Computed values

## tetragonal Ca2Rh3IrAs4 (space group P-4m2)
r2SCAN results
average Bader volume of Ca: 13.2 Å³
average Bader volume of Rh: 19.2 Å³
average Bader volume of Ir: 21.6 Å³
average Bader volume of As: 18.2 Å³

## Ta5Nb4Fe (space group P4/mmm)
r2SCAN results
average Bader volume of Ta: 18.1 Å³
average Bader volume of Nb: 16.9 Å³
average Bader volume of Fe: 15.2 Å³

## SrMn4Sb12 (space group Im-3)
r2SCAN results
average Bader volume of Sr: 20.7 Å³
average Bader volume of Mn: 14.1 Å³
average Bader volume of Sb: 30.8 Å³

## orthorhombic Ag3Zn4 (space group Immm)
r2SCAN results
average Bader volume of Ag: 17.7 Å³
average Bader volume of Zn: 13.5 Å³

## monoclinic La6CO3N2 (space group C2/m)
r2SCAN results
average Bader volume of La: 20.6 Å³
average Bader volume of C: 18.7 Å³
average Bader volume of O: 14.6 Å³
average Bader volume of N: 16.5 Å³

## tetragonal In2SnTe (space group I-42d)
r2SCAN+rVV10 results
average Bader volume of In: 29.6 Å³
average Bader volume of Sn: 38.2 Å³
average Bader volume of Te: 46.1 Å³

## tetragonal CaRu2GeP (space group I4mm)
r2SCAN results
average Bader volume of Ca: 13.0 Å³
average Bader volume of Ru: 18.4 Å³
average Bader volume of Ge: 17.6 Å³
average Bader volume of P: 17.3 Å³

## tetragonal Sr4TlSb3O (space group I4/mcm)
r2SCAN+rVV10 results
average Bader volume of Sr: 20.8 Å³
average Bader volume of Tl: 32.9 Å³
average Bader volume of Sb: 46.7 Å³
average Bader volume of O: 19.2 Å³

## tetragonal SrCoAuP (space group P4/nmm)
r2SCAN results
average Bader volume of Sr: 18.7 Å³
average Bader volume of Co: 11.9 Å³
average Bader volume of Au: 26.2 Å³
average Bader volume of P: 22.3 Å³

## hexagonal Ca4Ta2O9 (space group P6_3/m)
r2SCAN results
average Bader volume of Ca: 12.2 Å³
average Bader volume of Ta: 9.5 Å³
average Bader volume of O: 15.6 Å³

## tetragonal SrFeGe3 (space group I4mm)
r2SCAN results
average Bader volume of Sr: 18.2 Å³
average Bader volume of Fe: 15.3 Å³
average Bader volume of Ge: 22.1 Å³

## orthorhombic Pd2Te (space group Pnma)
r2SCAN results
average Bader volume of Pd: 17.6 Å³
average Bader volume of Te: 21.9 Å³

## triclinic Ag2PO4 (space group P-1)
r2SCAN results
average Bader volume of Ag: 18.2 Å³
average Bader volume of P: 2.9 Å³
average Bader volume of O: 13.8 Å³

## tetragonal Pd9InGa2 (space group P4/mmm)
r2SCAN results
average Bader volume of Pd: 15.9 Å³
average Bader volume of In: 14.5 Å³
average Bader volume of Ga: 12.0 Å³

## Ag3SF (space group P21/c)
r2SCAN results
average Bader volume of Ag: 18.0 Å³
average Bader volume of S: 19.8 Å³
average Bader volume of F: 12.5 Å³

## orthorhombic CaCu2Al5 (space group Immm)
r2SCAN results
average Bader volume of Ca: 14.3 Å³
average Bader volume of Cu: 28.0 Å³
average Bader volume of Al: 13.3 Å³

## tetragonal Ti5MoIn2 (space group I4/mmm)
r2SCAN results
average Bader volume of Ti: 13.2 Å³
average Bader volume of Mo: 26.2 Å³
average Bader volume of In: 25.0 Å³

## monoclinic C7H6FNO (space group P2_1/c)
r2SCAN+rVV10 results
average Bader volume of C: 9.9 Å³
average Bader volume of H: 5.1 Å³
average Bader volume of O: 17.5 Å³
average Bader volume of N: 17.4 Å³
average Bader volume of F: 16.7 Å³

## monoclinic CoMn2O6 (space group C2/m)
r2SCAN+U+rVV10 results
average Bader volume of Co: 6.8 Å³
average Bader volume of Mn: 6.8 Å³
average Bader volume of O: 12.0 Å³

## monoclinic TaMo2Te6 (space group C2/m)
r2SCAN+rVV10 results
average Bader volume of Ta: 15.5 Å³
average Bader volume of Mo: 15.9 Å³
average Bader volume of Te: 31.8 Å³

## triclinic C10H16Ag2I4N4 (space group P-1)
r2SCAN+rVV10 results
average Bader volume of Ag: 22.2 Å³
average Bader volume of C: 9.6 Å³
average Bader volume of N: 11.3 Å³
average Bader volume of H: 6.0 Å³
average Bader volume of I: 47.6 Å³

## rhombohedral YbOCl (space group R-3m)
r2SCAN+rVV10 results
average Bader volume of Yb: 12.6 Å³
average Bader volume of O: 13.3 Å³
average Bader volume of Cl: 28.9 Å³

## NiTiAsO6 (space group P-31c)
r2SCAN+U results
average Bader volume of Ni: 8.9 Å³
average Bader volume of Ti: 6.8 Å³
average Bader volume of As: 5.8 Å³
average Bader volume of O: 11.5 Å³

## monoclinic LaC2BrO6 (space group C2/c)
r2SCAN results
average Bader volume of La: 18.9 Å³
average Bader volume of C: 3.0 Å³
average Bader volume of Br: 29.1 Å³
average Bader volume of O: 15.3 Å³